With rev-vdW-DF2//r2SCAN+rVV10, we obtain for the reaction O-H* + AlCl3 → O-AlCl2* + HCl (first ligand exchange) on hydroxylated m-ZrO2(-111) slab carrying 4.5 bridging OH groups per square nanometre (in-plane supercell area of 1.33 nm²) (remark: r2SCAN+rVV10 missed its lab check on barriers; no saddle was found) a forward barrier from the adsorbed state of 1.41 eV.
With ωB97M-V//r2SCAN+rVV10, we obtain for the reaction O-H* + AlMe3 → O-AlMe2* + CH4 (first ligand exchange) on bixbyite Y2O3(111) ALD starting surface with 3.1 bridging hydroxyls (OH) per nm² (A = 1.94 nm² per surface cell) (remark: r2SCAN+rVV10 missed its lab check on barriers; a lower path may exist) an E_a (relative to the adsorbed state) of 1.61 eV, an apparent barrier referenced to separated reactants of -1.18 eV and a backward barrier from the adsorbed products of 0.96 eV.
Calculations on the etch step (*Ge)2(*GeH)Ge(CH3) + HCl(g) → (*Ge)2GeCl(CH3) + *GeH2 (HCl breaking the Ge-Ge dimer bond) on H-Ge(100) surface (2×1, 1 H on each dimer atom) (simulation cell of 1.28 nm²) with r2SCAN+rVV10 (remark: this method missed its lab check on barriers) yield a forward barrier from the adsorbed state of 1.23 eV, a ΔE‡ measured from the separated reactants of 1.06 eV, an energy barrier for the reverse reaction of 1.50 eV and a largest energy rise from any state to a later one on the reaction profile (overall barrier) of 1.23 eV.
Calculations on the reaction B-O-H* + Sn(NMe2)4 → B-O-Sn(NMe2)3* + HNMe2 (next cycle's ligand exchange; following O-H* + BCl3 → O-BCl2* + HCl and then O-BCl2* + H2O → O-BCl(OH)* + HCl and then O-BCl(OH)* + H2O → O-B(OH)2* + HCl; the grafted B is bonded to one O of the surface) on α-cristobalite SiO2(101) with 4.9 single silanols per nm² (1.63 nm² cell) with rev-vdW-DF2//r2SCAN+rVV10 (remark: r2SCAN+rVV10 missed its lab check on barriers; a lower path may exist) yield a forward barrier from the adsorbed state of 0.32 eV, an E(TS) − E(separated reactants) of -1.14 eV, a backward activation energy from the adsorbed product complex of 1.01 eV and an overall barrier height including desorption, max(E_j − E_i) over all states i and later states j of 1.44 eV.
With r2SCAN+rVV10, we obtain for the reaction O-H* + O-In(NMe2)2* → (O)2In(NMe2)* + HNMe2 (later ligand exchange; following O-H* + In(NMe2)3 → O-In(NMe2)2* + HNMe2; the grafted In is bonded to two O of the surface) on bixbyite In2O3(111) ALD starting surface with 3.4 bridging hydroxyls (OH) per nm² (A = 1.78 nm² per surface cell) (remark: this method missed its lab check on barriers) an activation energy of 0.06 eV and a backward barrier from the adsorbed products of 0.06 eV.
With rev-vdW-DF2//r2SCAN+rVV10, we obtain for the etch step *RuO2F + *F → RuO2F2(g) (the Ru is an adatom, and takes F from the terrace) on Ru(10-10) with 1.1 F per nm² on its terrace (0.92 nm² cell) (remark: not checked against measurements; a higher saddle may lie on the way; its electronic state is in doubt; r2SCAN+rVV10's magnetism here may be an artefact; the initial surface has a lower form) an activation energy of 1.31 eV and a highest overall barrier between any state and a later state, with the desorption step counted of 6.58 eV.
Calculations on the etch step (*Si)(*SiH)Si(OH)2 + HF(g) → (*SiH)SiF(OH)2 + *SiH (HF breaking the Si-Si back bond; once the site has reacted with 1 H2O) on H-Si(110) surface with each top Si atom singly terminated (simulation cell of 1.25 nm²) with RPBE//r2SCAN+rVV10 (remark: r2SCAN+rVV10 missed its lab check on barriers) yield a forward barrier from the adsorbed state of 1.51 eV, a ΔE‡ measured from the separated reactants of 1.23 eV and an energy barrier for the reverse reaction of 3.23 eV.
With rev-vdW-DF2//r2SCAN+rVV10, we obtain for the reaction AsH2C(CH3)3(g) + Cl* → AsHC(CH3)3* + HCl(g) (exchange with a surface group; the molecule's H atom bonds to the surface group's Cl atom, and the rest of the molecule stays on the surface) at a surface In atom on otherwise clean InP(001)-2×4, mixed-dimer model (H on an adjacent P atom, 2.77 nm² surface cell) (remark: not checked against measurements; a higher saddle may lie on the way; the barrier may be largely the molecule's release from another site) a forward barrier from the adsorbed state of 1.54 eV, an E(TS) − E(separated reactants) of 0.75 eV, a backward activation energy from the adsorbed product complex of 0.05 eV and an overall barrier height including desorption, max(E_j − E_i) over all states i and later states j of 1.68 eV.
Calculations on the reaction Si3H8(g) + H* → Si2H5* + SiH4(g) (exchange with a surface group; the molecule's Si atom gives one of its own H atoms to the leaving group, and takes the surface's) at a surface Sn atom next to Ge on Ge(001)-(2×1)-H surface (A = 2.56 nm² per surface cell) with RPBE//r2SCAN+rVV10 (remark: not checked against measurements; a lower path may exist) yield an E_a (relative to the adsorbed state) of 1.57 eV, an apparent barrier referenced to separated reactants of 2.00 eV, a backward barrier from the adsorbed products of 2.11 eV and an energetic span δE, max(E_j − E_i) with state j after state i, desorption included of 2.00 eV.
With r2SCAN+rVV10, we obtain for the reaction Si-O + HF → Si-F + H-O of one molecule with one Si-O bond in Y2Si2O7 in non-crystalline form (one reaction site chosen for a low transition state: 1.57 Å bond, attacked Si 4-fold coordinated by O, leaving O linked to 1 Si and 2 Y, making angles of 125° and 140° with the bond) (remark: barely checked against measurements; a learned potential made the glass; other bonds change too; probably about 0.2 eV too low, to judge by coupled cluster on molecules; the search is unsure in glasses with a metal; the highest of 2 saddles; includes the molecule's move from another atom, where it may react more easily; the attacked bond doesn't fully break) an E_TS − E(lowest state of the molecule beside the bond) of 0.23 eV.
With r2SCAN+rVV10, we obtain for the etch step (*N)2SiCl2 + HCl(g) → (*N)SiCl3 + *NH (HCl breaking the Si-N back bond; once the site has reacted with 1 HCl; the site also has a dative bond to *NH2) on β-Si3N4(0001) at surface densities of 6.0 Cl nm⁻² and 6.0 NH nm⁻² (simulation cell of 1.50 nm²) (remark: this method missed its lab check on barriers; a barrierless path may exist; a higher saddle may lie on the way; includes the relief of any strain from the step before; other bonds change too; the saddle covers only a later part of the step) a kinetic barrier from the starting point of the reaction pathway of 4.16 eV and a ΔE‡ measured from the separated reactants of 2.04 eV.
Calculations on the reaction Si-O + CH3OH → Si-OCH3 + H-O of one molecule with one Si-O bond in HfSiO4 in non-crystalline form (at the bond with the lowest TS energy found) with rev-vdW-DF2 on r2SCAN+rVV10 geometries (remark: barely checked against measurements; a learned potential made the glass; probably about 0.2 eV too low, to judge by coupled cluster on molecules; the search is unsure in glasses with a metal; the molecule may have easier ways to react; the attacked bond doesn't fully break; includes the molecule's move from another atom, where it may react more easily) yield an E_TS − E(lowest state of the molecule beside the bond) of 1.33 eV.
Calculations on the reaction GaCl(g) + H* → GaHCl* (insertion in a surface bond) at a surface In atom on hydrogen-terminated InN(0001) surface (three-quarters of the surface atoms H-terminated, A = 1.30 nm² per cell) with RPBE//r2SCAN+rVV10 (remark: not checked against measurements) yield an E_a (relative to the adsorbed state) of 1.15 eV, an apparent barrier referenced to separated reactants of 0.20 eV and an activation energy for the back reaction of 1.13 eV.
Calculations on the reaction La-O + H2 → La-H + H-O of one molecule with one La-O bond in La2Si2O7 in non-crystalline form (at the bond with the lowest TS energy found) with r2SCAN+rVV10 (remark: barely checked against measurements; a learned potential made the glass; probably about 0.2 eV too low, to judge by coupled cluster on molecules; the search is unsure in glasses with a metal; the attacked bond doesn't fully break; includes the molecule's move from another atom, where it may react more easily) yield an E_TS − E(lowest state of the molecule beside the bond) of 0.32 eV.
Calculations on the ligand transfer F* + Ga(CH3)3 → CH3* + GaF(CH3)2, which hands CH3 to a top Li atom (originally bonded to 5 F) on (100)-oriented LiF surface (surface area of 1.18 nm² per cell) with HSE06-D3(BJ)//r2SCAN+rVV10 (remark: r2SCAN+rVV10 missed its lab check on barriers; no saddle was found; the ligand ends on another atom) yield an activation energy E_a, referenced to the adsorbed state of 3.13 eV.
Calculations on the reaction SiH4 → SiH3* + H* (dissociative adsorption) on bare Au(111) (1.16 nm² cell) with r2SCAN+rVV10 (remark: this method missed its lab check on barriers) yield an E_a (relative to the adsorbed state) of 0.35 eV, an apparent barrier referenced to separated reactants of 0.03 eV, an activation energy for the back reaction of 0.40 eV and a maximum uphill energy along the reaction pathway, from any state to any later one of 0.35 eV.
With HSE06-D3(BJ)//r2SCAN+rVV10 with a ωB97M-V cluster correction, we obtain for the etch step (*Ge)(*Si)GeCl2 + Cl(g) → (*Si)GeCl3 + *Ge• (Cl• breaking the Ge-Ge back bond; once the site has reacted with 1 Cl2) on Si0.5Ge0.5(100)-(2×1), with one Cl on each dimer atom (at a site where one Ge atom starts bonded to Cl at 2.18, Cl at 2.27, Si at 2.44, Ge at 2.53 Å, 1.22 nm² cell) (remark: r2SCAN+rVV10 missed its lab check on barriers; includes the strain of a crowded layer; one random arrangement of the alloy; semilocal DFT tends to lower or remove radicals' barriers; the saddle may be that of another motion) an activation energy E_a, referenced to the adsorbed state of 0.10 eV and an energy barrier for the back reaction of 1.94 eV.
With r2SCAN+rVV10, we obtain for the etch step (*N)(*O)2Si(NH2) + HF(g) → (*O)2SiF(NH2) + *NH (HF breaking the Si-N back bond) on a-Si2N2O with coverages of 1.7 nm⁻² for NH2, 3.4 nm⁻² for OH and 3.4 nm⁻² for NH (Si center, neighbors before reaction O (1.63 Å), O (1.64 Å), N (1.71 Å) and N (1.72 Å), scission of the 1.72 Å bond, 1.18 nm² cell) (remark: this method missed its lab check on barriers; a lower path may exist; its edge-sharing tetrahedra may be unusually reactive; one patch of a glass that a learned potential made; one site of one small amorphous model; the surface is metastable, as it has a lower form) a forward barrier from the adsorbed state of 1.39 eV, a ΔE‡ measured from the separated reactants of 0.40 eV and an energy barrier for the reverse reaction of 1.02 eV.
With r2SCAN+rVV10, we obtain for the etch step (*C)SiH3 + *Si-H → *C-*Si + SiH4(g), where the two that stay were already bonded before the step (SiH4 leaving, with a neighbour's H; once the site has reacted with 2 H2) on 4H-SiC(0001):H (1 H per top Si) (simulation cell of 0.98 nm²) (remark: this method missed its lab check on barriers; on the hexagonally stacked one of this polytype's two terraces) an activation energy of 1.22 eV and a maximum energy increase from any state to any later state along the reaction path, counting desorption of 1.22 eV.
Calculations on the reaction Cl(g) + H* → HCl(g) (abstraction by a radical) at a surface C atom on H-covered diamond(001)-2×1 (1.01 nm² cell) with HSE06-D3(BJ)//r2SCAN+rVV10 (remark: r2SCAN+rVV10 missed its lab check on barriers; no saddle was found) yield an E_a (relative to the adsorbed state) of 0.66 eV.
With rev-vdW-DF2 on r2SCAN+rVV10 geometries, we obtain for the reaction In-O + NH3 → In-NH2 + H-O of one molecule with one In-O bond in InGaZnO4 in non-crystalline form (at one 2.27 Å bond picked for a low product, with the attacked In bonded to 5 O, and the leaving O to 1 Ga, 2 Zn and 1 In at angles of 90°, 95° and 118° to the bond) (remark: barely checked against measurements; a learned potential made the glass; other bonds change too; probably about 0.2 eV too low, to judge by coupled cluster on molecules; the search is unsure in glasses with a metal; includes the molecule's move from another atom, where it may react more easily; the attacked bond doesn't fully break) an E_TS − E(lowest state of the molecule beside the bond) of 2.00 eV.
Calculations on the etch step *Ga + *OH + HF(g) + NH3(g) → *Ga-F + H2O(g) + NH3(g) (HF turning OH into H2O, with NH3 as the proton's relay) on OH-on-Ga, H-on-As terminated GaAs(110) at one adsorbate per top atom (surface area of 1.35 nm² per cell) with RPBE//r2SCAN+rVV10 (remark: not checked against measurements; a lower path may exist; the surface is metastable, as it has a lower form) yield an activation energy E_a, referenced to the adsorbed state of 0.46 eV, an energy of the TS referenced to the separated reactants of -0.23 eV, a backward barrier from the adsorbed product state of 0.37 eV and a highest overall barrier between any state and a later state, with the desorption step counted of 0.46 eV.
Calculations on the reaction Sn-O + NH3 → Sn-NH2 + H-O of one molecule with one Sn-O bond in amorphous SnO2 (at the bond with the lowest transition state found) with PBE0-D3(BJ) on r2SCAN+rVV10 geometries (remark: barely checked against measurements; a learned potential made the glass; probably about 0.2 eV too low, to judge by coupled cluster on molecules; the search is unsure in glasses with a metal; the attacked bond doesn't fully break; includes the molecule's move from another atom, where it may react more easily) yield an E_TS − E(lowest state of the molecule beside the bond) of 0.48 eV.